Computed values

DFT (PBEsol) run on fluorite-type CoSi2 (space group Fm-3m), (111) surface, 6.1 Å film finished: mean nearest-neighbour (NN) spacing = 2.284 Å, vertical distance between the film's topmost and bottommost nuclei = 4.442 Å, smallest interatomic separation = 2.276 Å